DFT results

the reaction HCOOH* → COOH* + H* on Mo(321) precovered with 5.4 I per nm², 1.11 nm² cell; RPBE//rev-vdW-DF2 (remark: the layer rearranges into a higher form than its reference, and a lower one may exist; no saddle, as the path falls straight to the products; the reactant is unbound in this method, so this means little); top of the proposed energy profile, referenced to the adsorbed reactant: 0.07 eV